formula, space group, case, method, remark, excess potential energy ΔE_pot over the pristine lattice at the trajectory's highest-energy snapshot [eV]
cubic gallium phosphide, F-43m, "recoiling Ga atom, 11.9 eV PKA bonded to 4 P, 144-atom supercell, 0 K, recoil along [0.34 0.92 -1], 49° from the direction to a bonded neighbor, impact parameter 1.0 Å relative to the Ga atom 3.7 Å ahead, single trajectory", r2SCAN, not checked against measurements, 9.52